Simulation summary

* orthorhombic SrZnSb2 [Pnma]: r2SCAN+rVV10 ΔEf -0.7 eV/atom
* monoclinic MgAl2Ge3 [P2/m]: r²SCAN ΔEf 0.2 eV/atom
* Heusler Ru2TiSi: r²SCAN ΔEf -1.0 eV/atom
* orthorhombic Mg2Cu [Pnma]: LDA ΔEf 0.0 eV/atom; vs experiment: Mg2Cu (Fddd): formation enthalpy -6.95 kcal/mol (298 K)
* rhombohedral Li2Ba2MoO6 [R-3m]: r²SCAN ΔEf -2.6 eV/atom
* Na4Tl15Te20 [I4]: r²SCAN ΔEf -0.3 eV/atom
* LaRu2Si2 [P4/nmm]: r²SCAN ΔEf -0.8 eV/atom
* monoclinic SrTeO4 (strontium tellurate) [P2/c]: HSE06 ΔEf -1.7 eV/atom
* rhombohedral ordered Mg0.5Hg0.5O [R-3m]: HSE06 ΔEf -1.5 eV/atom
* orthorhombic LiAg3O2 [Ibam]: r²SCAN ΔEf -0.7 eV/atom
* cubic Ca4Ir7As6 [Im-3m]: r²SCAN ΔEf -0.7 eV/atom
* hexagonal Zr5AlPb3 [P6_3/mcm]: r²SCAN ΔEf -0.5 eV/atom
* monoclinic ordered Ta0.5Nb0.5SCl [Pm]: vdW-DF-cx ΔEf -1.2 eV/atom
* RbK3Nb3SbO12 [R3m]: r²SCAN ΔEf -2.5 eV/atom
* trigonal ScSiTe3 [P-31m]: r2SCAN+rVV10 ΔEf -0.8 eV/atom
* monoclinic Na2Sm3O(BO3)3 [Cm]: r²SCAN ΔEf -3.0 eV/atom